DFT results

compound  space group  functional  E above hull [meV per atom]  atomization energy per atom [eV per atom]  density [g/cm3]  formation energy with SOC [eV per atom]
Tl$_3$Y$_2$NpS$_6$  C2/m  r2SCAN+rVV10  4  4.91  6.44  -1.598